According to r2SCAN+rVV10, Ra₄CaCl₁₀ in I4/m has an average QTAIM charge of Ra of 1.66 e, an average QTAIM charge of Ca of 1.67 e and an average QTAIM charge of Cl of -0.83 e. According to r2SCAN, Na₂ZnRhF₇ in Imma has an average QTAIM charge of Na of 0.92 e, an average QTAIM charge of Zn of 1.53 e, an average QTAIM charge of Rh of 1.66 e and an average QTAIM charge of F of -0.72 e. At the r2SCAN level, Ag3Zn2Ga2 in C2/m shows an average QTAIM charge of Ag of -0.17 e, an average QTAIM charge of Zn of 0.18 e and an average QTAIM charge of Ga of 0.08 e. According to r2SCAN+rVV10, PtSnBi₃ in C2/m has an average QTAIM charge of Pt of -1.08 e, an average QTAIM charge of Sn of 0.46 e and an average QTAIM charge of Bi of 0.21 e. At the r2SCAN level, ZrCo2RuB in P4/mmm shows an average QTAIM charge of Zr of 1.72 e, an average QTAIM charge of Co of -0.27 e, an average QTAIM charge of Ru of -0.73 e and an average QTAIM charge of B of -0.45 e. According to r2SCAN, Ba₃Ag₉In₂ in Immm has an average QTAIM charge of Ba of 1.25 e, an average QTAIM charge of Ag of -0.44 e and an average QTAIM charge of In of 0.10 e. At the r2SCAN level, CaBiGaB₂O₇ in Cmm2 shows an average QTAIM charge of Ca of 1.63 e, an average QTAIM charge of Bi of 2.02 e, an average QTAIM charge of Ga of 1.97 e, an average QTAIM charge of B of 2.43 e and an average QTAIM charge of O of -1.50 e. According to r2SCAN, Ba₅Ga₂Al₃Pb in P6̄m2 has an average QTAIM charge of Ba of 1.08 e, an average QTAIM charge of Ga of -1.52 e, an average QTAIM charge of Al of -0.09 e and an average QTAIM charge of Pb of -2.08 e. At the r2SCAN level, Sc₈C₅ in C2/m shows an average QTAIM charge of Sc of 1.45 e and an average QTAIM charge of C of -2.32 e. At the r2SCAN level, CaPd2Zn9 in I41/amd shows an average QTAIM charge of Ca of 1.42 e, an average QTAIM charge of Pd of -0.83 e and an average QTAIM charge of Zn of 0.03 e. At the r2SCAN level, IrCu5 in C2/m shows an average QTAIM charge of Ir of -0.51 e and an average QTAIM charge of Cu of 0.10 e. According to r2SCAN+rVV10, C₁₆H₁₄F₃N₃O₃ in P1̄ has an average QTAIM charge of C of 0.50 e, an average QTAIM charge of H of 0.11 e, an average QTAIM charge of O of -1.21 e, an average QTAIM charge of N of -1.28 e and an average QTAIM charge of F of -0.68 e. According to r2SCAN, PdGeF6 in P-31c has an average QTAIM charge of Pd of 1.43 e, an average QTAIM charge of Ge of 2.81 e and an average QTAIM charge of F of -0.71 e. According to r2SCAN, CmZr₂F₁₂ in C2/m has an average Bader charge of Cm of 2.72 e, an average QTAIM charge of Zr of 2.93 e and an average QTAIM charge of F of -0.71 e. According to r2SCAN, CaPt2Zn in R-3m has an average QTAIM charge of Ca of 1.42 e, an average QTAIM charge of Pt of -0.92 e and an average QTAIM charge of Zn of 0.42 e. At the r2SCAN+rVV10 level, Tl₂AgAuTe₂ in P6̄m2 shows an average QTAIM charge of Tl of 0.47 e, an average QTAIM charge of Ag of 0.08 e, an average QTAIM charge of Au of -0.31 e and an average QTAIM charge of Te of -0.35 e. According to r2SCAN+U, MnScPaO6 in P312 has an average QTAIM charge of Mn of 2.02 e, an average QTAIM charge of Sc of 2.10 e, an average QTAIM charge of Pa of 3.06 e and an average QTAIM charge of O of -1.20 e. According to r2SCAN, MnCoAs₂ in P3̄m1 has an average QTAIM charge of Mn of 0.91 e, an average QTAIM charge of Co of 0.14 e and an average QTAIM charge of As of -0.52 e. According to r2SCAN, Ca₃CuGa₃Si₂ in P6̄2m has an average QTAIM charge of Ca of 1.33 e, an average QTAIM charge of Cu of -0.64 e, an average QTAIM charge of Ga of -0.25 e and an average QTAIM charge of Si of -1.30 e. At the r2SCAN+rVV10 level, Cd₃In₂S₆ in R3 shows an average QTAIM charge of Cd of 0.91 e, an average QTAIM charge of In of 1.35 e and an average QTAIM charge of S of -0.91 e. According to r2SCAN, LaPtAg₂ in Cmcm has an average QTAIM charge of La of 1.62 e, an average QTAIM charge of Pt of -1.01 e and an average QTAIM charge of Ag of -0.30 e. According to r2SCAN, La2PtSi2 in C2/m has an average QTAIM charge of La of 1.39 e, an average QTAIM charge of Pt of -1.77 e and an average QTAIM charge of Si of -0.51 e. At the r2SCAN+rVV10 level, C₇H₄Cu₂N₆ in P2₁2₁2₁ shows an average QTAIM charge of Cu of 0.73 e, an average QTAIM charge of C of 0.41 e, an average QTAIM charge of N of -0.78 e and an average QTAIM charge of H of 0.09 e. According to r2SCAN+U+rVV10, CuNpCl6 in C2/m has an average QTAIM charge of Cu of 1.01 e, an average QTAIM charge of Np of 2.32 e and an average QTAIM charge of Cl of -0.56 e. At the r2SCAN+rVV10 level, TiSn(PO₄)₂ in P2₁/m shows an average QTAIM charge of Ti of 2.39 e, an average QTAIM charge of Sn of 1.57 e, an average QTAIM charge of P of 3.87 e and an average QTAIM charge of O of -1.46 e. According to r2SCAN, Zr₂Fe₃Ga in P6₃/mmc has an average QTAIM charge of Zr of 1.28 e, an average QTAIM charge of Fe of -0.60 e and an average QTAIM charge of Ga of -0.76 e. At the r2SCAN level, In₃Zr₃TiS₈ in R3̄m shows an average QTAIM charge of In of 0.70 e, an average QTAIM charge of Zr of 2.03 e, an average QTAIM charge of Ti of 1.70 e and an average QTAIM charge of S of -1.24 e. At the r2SCAN level, Ag₂RuO₄ in C2/m shows an average QTAIM charge of Ag of 0.75 e, an average QTAIM charge of Ru of 2.13 e and an average QTAIM charge of O of -0.91 e. At the r2SCAN level, Ti₃Fe₂Rh in P4/mmm shows an average QTAIM charge of Ti of 1.30 e, an average QTAIM charge of Fe of -1.23 e and an average QTAIM charge of Rh of -1.44 e. At the r2SCAN+rVV10 level, Sn₈Sb₃ in R3̄m shows an average QTAIM charge of Sn of 0.14 e and an average QTAIM charge of Sb of -0.37 e. At the r2SCAN+rVV10 level, PbCd4Te5 in Imm2 shows an average QTAIM charge of Pb of 0.74 e, an average QTAIM charge of Cd of 0.61 e and an average QTAIM charge of Te of -0.64 e. At the r2SCAN level, SrNiPdAs2 in I-4m2 shows an average QTAIM charge of Sr of 1.41 e, an average QTAIM charge of Ni of 0.02 e, an average QTAIM charge of Pd of -0.39 e and an average QTAIM charge of As of -0.52 e.